First-principles data

compound & space group & theory & ΔEf [eV per atom] \\
\hline
cubic V₃W & Fm3̄m, no. 225 & PET-OMat-S (machine-learned potential) & 0.0 \\